formula  space group  method  result  observed
Ni2SiO4  Fd-3m  r2SCAN+U  shear modulus 110 GPa; Young's modulus 283 GPa  shear modulus 106 GPa (spinel, single crystal, 298 K)
Ta2VO6(AsO4)  Cm  DFT (r2SCAN)  energy of formation -2.53 eV/atom  -